Simulation summary

Ga₄Se₃S (P3m1, trigonal), neutral antisite S on the Se sublattice (site 2 of 3), 32-atom simulation cell
functional: HSE06@PBE
theoretical widest gap near the Fermi level: 1.687 eV
theoretical gap between filled and empty levels: 1.687 eV

CsLaS₂ (R3̄m, rhombohedral), substitutional P impurity at the S site, 1/14 substitution
functional: LAK
theoretical widest gap near the Fermi level: 1.258 eV
theoretical gap between filled and empty levels: 0.868 eV

SnGe4SiN8 (C2/m)
functional: revTPSS
theoretical widest gap near the Fermi level: 1.246 eV
theoretical gap between filled and empty levels: 1.246 eV

Al₂PAs (P4̄m2, tetragonal), substitutional Te impurity at the As site, 1/8 substitution
functional: PBE+D3(BJ)
theoretical widest gap near the Fermi level: 0.998 eV
theoretical gap between filled and empty levels: 0.000 eV